Computed values

| formula | symmetry | case | functional | result |
|---|---|---|---|---|
| NaAg2HCl4 | #42 | - | r²SCAN shifted to the HSE06 gap | photon energy hν at the 1 per micron onset of direct absorption 4.99 eV; calculated absorption threshold measured from the band-gap energy 2.32 eV; photon energy hν at the 10 per micron onset of direct absorption 5.19 eV; α_direct at λ = 589 nm 0.00 per μm; ideal solar cell efficiency for a 0.5 μm thick absorber with direct absorption only 0.0 % |
| Rb2NaTlCl6 | P21/c | - | r²SCAN+rVV10 | calculated Eg 2.67 eV |
| Zr3FeRh2 | #123 | - | DFT (r2SCAN) | L* 76; a* (CIELAB colour) 1; CIE 1976 b* coordinate 5; C* (CIELAB color) 5 |
| Li2LaYTe4 | P2/m | - | r²SCAN+rVV10 | lanthanum electric field gradient (Vzz) 1.01 ×10²¹ V/m²; asymmetry parameter of the electric field gradient at La 0.57; magnitude of e²qQ/h at the La site 5.04 MHz; highest NQR transition frequency for La 1.04 MHz; yttrium electric field gradient (Vzz) -0.59 ×10²¹ V/m²; asymmetry parameter of the electric field gradient at Y 0.33 |
| V5W4Pd | #123 | - | DFT (r2SCAN) | C11 370 GPa; C12 190 GPa; C13 165 GPa; C33 352 GPa; C44 61.8 GPa; C66 55.4 GPa |
| Ba3ZnIrO6 | #15 | - | DFT (r2SCAN) | m*h,a 1.6 m_0; effective hole mass along the ab-plane normal 3.3 m_0; effective mass of holes in the b direction 7.1 m_0 |
| GdBiCu2O2Se2 | P4mm | - | r²SCAN shifted to the HSE06 gap | refractive index extrapolated to infinite wavelength 2.98; high-frequency dielectric constant 8.89; RI at 589 nm 3.32; long-wavelength refractive-index anisotropy 0.097; optical birefringence at 589 nm 0.064; photon energy hν at the 1 per micron onset of direct absorption 1.37 eV |
| Y3Pd12Sn | #123 | - | DFT (r2SCAN) | tin electric field gradient (Vzz) -2.35 ×10²¹ V/m²; asymmetry parameter of the electric field gradient at Sn 0.00 |
| MgMn4Si8O22 | #1 | - | r²SCAN+U | incompressibility 75 GPa |
| LiScIn4S8 | R3m | - | DFT (r2SCAN) | mean Bader atomic volume of lithium 3.7 Å3; mean Bader atomic volume of scandium 10.2 Å3; mean Bader atomic volume of indium 16.2 Å3; mean Bader atomic volume of sulfur 29.3 Å3 |
| Ruddlesden-Popper Ba4Zr3S10 | #139 | - | r²SCAN+rVV10 | density-of-states mass of conduction electrons 0.78 m_0; effective DOS Nc (T = 300 K) 1.7e+19 cm^-3; energy distance from the lowest conduction band to the next 0.01 eV; effective mass (holes) 1.7 m_0; density of states effective mass of holes 2.7 m_0; valence-band effective DOS at 300 K 1.1e+20 cm^-3 |
| Sr2Ag4SnSb3 | #115 | 119Sn Mössbauer spectroscopy | r²SCAN+rVV10 | Sn Mössbauer isomer shift with respect to CaSnO3 or SnO2 2.49 mm/s; QS(Sn) 1.93 mm/s; tin electric field gradient (Vzz) -23.3 ×10²¹ V/m²; asymmetry parameter of the electric field gradient at Sn 0.00 |
| HfNbGe | #139 | - | DFT (r2SCAN) | incompressibility 157 GPa |
| HgMnGa4S8 | P-4 | - | DFT (r2SCAN) | mean Bader atomic volume of mercury 24.0 Å3; mean Bader atomic volume of manganese 14.3 Å3; mean Bader atomic volume of gallium 12.5 Å3; mean Bader atomic volume of sulfur 28.1 Å3 |
| La2NiSn3 | #25 | - | DFT (r2SCAN) | real dielectric function ε1(633 nm) 1.1; dielectric loss factor ε″ at 633 nm wavelength 16 |
| LiFe4CrO8 | #12 | - | r²SCAN+U | density-of-states mass of conduction electrons 2.0 m_0; effective DOS Nc (T = 300 K) 7.2e+19 cm^-3; gap to the next-higher conduction band in the same spin channel 0.21 eV; E_CBM(opposite spin) − E_CBM 0.57 eV; effective mass (holes) 4.3 m_0; density of states effective mass of holes 3.8 m_0 |
| Mo2AlB2 | P4/mbm | - | DFT (r2SCAN) | spectral reflectance R(λ) at 450 nm 56 %; spectral reflectance R(λ) at 550 nm 49 %; spectral reflectance R(λ) at 633 nm 49 %; spectral reflectance R(λ) at 650 nm 48 % |
| Ti6AlSb | #38 | - | DFT (r2SCAN) | magnitude of e²qQ/h at the Sb site 43.6 MHz; highest NQR transition frequency for Sb 12.1 MHz |
| smithite (AgAsS2) | C2/c | - | DFT (r2SCAN) | occupied S 3p band center relative to the valence band maximum -3.13 eV |
| Cs2KSb | #194 | - | r²SCAN+rVV10 | magnitude of e²qQ/h at the K site 5.69 MHz; highest NQR transition frequency for K 2.85 MHz; antimony electric field gradient (Vzz) 0.65 ×10²¹ V/m²; asymmetry parameter of the electric field gradient at Sb 0.00; magnitude of e²qQ/h at the Sb site 8.49 MHz; highest NQR transition frequency for Sb 2.55 MHz |
| ScFeBC | #129 | - | DFT (r2SCAN) | C11 278 GPa; C12 136 GPa; C13 75.8 GPa; C33 354 GPa; C44 88.8 GPa; C66 160 GPa |
| LaRuGa3 | #221 | - | DFT (r2SCAN) | real dielectric function ε1(633 nm) 4.1; dielectric loss factor ε″ at 633 nm wavelength 22 |
| Ta5Nb2Mn | #55 | - | DFT (r2SCAN) | atomic volume 17.5 Å³ per atom |
| Mg14NiCoO16 | #47 | - | r²SCAN+U shifted to the HSE06 gap | photon energy hν at the 1 per micron onset of direct absorption 5.11 eV; calculated absorption threshold measured from the band-gap energy 0.48 eV; photon energy hν at the 10 per micron onset of direct absorption 5.36 eV; α_direct at λ = 589 nm 0.00 per μm; ideal solar cell efficiency for a 0.5 μm thick absorber with direct absorption only 0.0 % |
| GdBiSe3 | #160 | - | hybrid DFT (HSE06) | calculated Eg 1.59 eV |
| Cs3Ag2CaBr9 | #164 | - | r²SCAN+rVV10 | λ_dip (reflectance) 520 nm; reflectance at the dip 0.0 % |
| Pt(SO4)2 | #14 | - | r²SCAN+rVV10 | in-plane hole effective mass 5.1 m_0; density of states effective mass of holes 10 m_0; valence-band effective DOS at 300 K 8.3e+20 cm^-3; spacing between the uppermost valence band and the next one of like spin 0.00 eV; absolute energy difference between the majority- and minority-spin VBMs 0.06 eV |
| GeBr2F10 | #14 | - | r²SCAN+rVV10 | electron effective mass me* at 4° to [10−1] 2.1 m_0; conduction-band effective mass along b 2.3 m_0; electron effective mass me* at 19° to [101] 2.9 m_0 |
| Cs3SrAg2(SCN)7 | #121 | - | DFT (r2SCAN) | electron band mass 2.10 m_0 |
| MnWO4 | #15 | - | r²SCAN+U | conduction-band effective mass along b 3.2 m_0; electron effective mass along a direction 3° from [001] 3.8 m_0; effective electron mass at 3° to the a* axis 14 m_0 |
| Ba3NF3 | #11 | - | DFT (r2SCAN) | effective mass of holes in the b direction 1.9 m_0; m*h,a 7.9 m_0 |
| Sr6La4Zn3Ru2O20 | #1 | - | DFT (r2SCAN) | net spin moment 0.00 μ_B/atom |